First-principles data

Formula & Space group & Case & Method & Remark & Result \\
\hline
freestanding Hf$_{0.5}$Zr$_{0.5}$O$_2$ membrane with (010) faces and 7 cation layers, derived from the polar oIII polymorph (Pca2_1) & - & P ∥ c, alternating Hf/Zr planes, unpassivated & LDA on r2SCAN+rVV10 geometries & not checked against measurements & specific surface energy (mean of both faces) 2.1 J m-2; relative energy ΔE referenced to monoclinic P21/c bulk 552.0 meV per cation; absolute vacuum-level difference between the two surfaces 0.17 eV \\
β-Ga2O3 & C2/m & Fe on Ga's site next to S on O's site, charge 0, spin 5/2, on the O site with 3 Ga at a mean 1.91 Å and the Ga site with 6 O at a mean 2.00 Å, about C1 symmetry, nucleus: S with 2 Ga at 2.18 to 2.28 Å and 1 Fe at 2.31 Å, part of the defect, 2.31 Å from the atom with the most spin & HSE06 & the isotropic part lacks core polarization & isotropic component of the sulfur-33 hyperfine interaction 6.74 MHz; dipolar part T of the ³³S hyperfine tensor (A∥ = A$_{iso}$ + 2T) 2.55 MHz \\
amorphous GaZnO_x (Ga/Zn = 1/2) & - & O atom (bonded to 4 Zn; 3.38 Å from the defect) at an O vacancy (charge 0; the missing O was bonded to 4 Zn; nearest metals Zn at 1.5 Å, Zn at 1.6 Å, Zn at 1.9 Å, Zn at 2.2 Å and Zn at 3.1 Å) & LAK on r2SCAN geometries & such values missed their lab check; a learned potential made the glass & nuclear quadrupole coupling constant C_Q of ¹⁷O -2.60 MHz \\
bare β-Si3N4(0001) & - & reaction ZrCp(NMe2)3 → Zr(C5H5)(NMe2)2* + NMe2* (dissociative adsorption), 1.50 nm² supercell & r2SCAN+rVV10 & so low a frequency is only rough & TS imaginary frequency (lower bound) 89 1/cm \\